First-principles data

NpCs2F8 (space group I4/mmm) by r²SCAN+U => Np spin moment magnitude (with SOC) 0.86 μ_B, total spin mag. moment incl. SO coupling 0.90 μB per formula unit
Mo2GdFrO8 (space group P2/c) by r²SCAN+U => Gd spin moment magnitude (with SOC) 6.84 μ_B